DFT results

compound  theory  remark  ΔE$_{rxn}$ (species adsorbed separately) [eV]
*CH$_{2}$CHCH$_{2}$ + *O → *CH$_{2}$CCH$_{2}$ + *OH on Mo(111)  r2SCAN+rVV10//rev-vdW-DF2  not checked against measurements  0.52